Computed values

We ran r2SCAN meta-GGA on the (113) surface of Ti2Ni4Pd5Zn in P4/mmm and found that its electron work function is 4.83 eV.
We ran r2SCAN+rVV10 on the (109) face of tetragonal Zr$_2$Ta$_2$W$_3$O$_2$ in I4/mmm and found that its electron work function is 4.45 eV.
When the (001) face of tetragonal Nb$_5$Ge$_3$B in I4/mcm is calculated with r2SCAN meta-GGA, the electron work function is 3.90 eV.
We ran r2SCAN meta-GGA on the (110) face of half-Heusler MgNiSb (nonmagnetic calculation) and found that its electron work function is 4.26 eV.
We ran r2SCAN+rVV10 on the (311) face of orthorhombic HoErOsB$_6$ in Pbam and found that its electron work function is 4.06 eV.
We ran r2SCAN meta-GGA on the (10-13) face of hexagonal Ti$_3$O in P6$_3$/mmc and found that its electron work function is 3.92 eV.
We ran r2SCAN meta-GGA on the (100) face of orthorhombic TiFeGe$_2$ in Pbam and found that its electron work function is 4.20 eV.
We ran r2SCAN meta-GGA on the (321) face of cubic Ta$_6$NiOs in Pm-3 (nonmagnetic calculation) and found that its electron work function is 4.04 eV.
When the (110) face of cubic TiNiZn$_2$ in Fm-3m (nonmagnetic calculation) is calculated with r2SCAN meta-GGA, the electron work function is 4.48 eV.
We ran r2SCAN meta-GGA on the (001) surface of Zr2WCd2 in I4/mmm and found that its electron work function is 3.87 eV.
We ran r2SCAN meta-GGA on the (101) face of tetragonal LiMg$_6$Ni in I4/mmm (nonmagnetic calculation) and found that its electron work function is 3.18 eV.
We ran r2SCAN+rVV10 on the (001) face of monoclinic Y$_5$Ge$_4$Se$_{14}$ in C2/m and found that its electron work function is 6.50 eV.
When the (131) face of orthorhombic GdAl in Pbcm is calculated with r2SCAN meta-GGA, the electron work function is 3.62 eV.
When the (001) face of tetragonal Cs$_2$AuH$_2$ in I4/mmm is calculated with r2SCAN+rVV10, the electron work function is 1.80 eV.
We ran r2SCAN meta-GGA on the (0001) face of rhombohedral Sc$_4$TaC$_4$ in R-3m and found that its electron work function is 3.76 eV.
When the (110) face of tetragonal TaRh$_3$Al$_2$ in P4/mmm is calculated with r2SCAN meta-GGA, the electron work function is 4.74 eV.